Computed values

formula & space group & observed & theory & remark & formation enthalpy [eV/atom] \\
\hline
α-PbO2-type tin dioxide & - & SnO2 (rutile, P42/mnm): formation enthalpy = -138.8 kcal/mol & revPBE & - & -1.34 \\
Fe3Co3Mg2C2 & P-4m2, tetragonal & - & MACE-MPA-0 (machine-learned potential) & - & -0.04 \\
AlScP2 & P3m1, trigonal & - & PBE & - & -0.75 \\
NaRbSe & Cmcm, orthorhombic & - & MACE-MPA-0 (machine-learned potential) & - & -0.93 \\
InAlPBi & Pm, monoclinic & - & PET-OMAD-S+D3(BJ) (machine-learned potential) & - & 0.01 \\
Zr2ThO6 & P-31m, trigonal & - & BLYP & doubtful: it includes the strain energy of another functional's geometry & -3.71 \\
TaTiBa2O6 & P4/mmm, tetragonal & - & PBE & - & -3.02 \\
germanium monosulfide & R3m, rhombohedral & GeS (Pnma): formation enthalpy = -69 kJ/mol (298 K) & PBEsol & doubtful: it includes the strain energy of another functional's geometry & -0.29 \\
TiSeTe & P-6m2 & - & rev-vdW-DF2 & - & -0.79 \\
TaSi2CGe2 & P3m1, trigonal & - & PET-OMAD-S (machine-learned potential) & - & 0.18 \\
Cd5ZnO6 & Amm2 & - & MACE-MPA-0 (machine-learned potential) & - & -1.18 \\
Pb4SSe2Te & C2/m, monoclinic & - & RPBE & doubtful: it includes the strain energy of another functional's geometry & -0.52 \\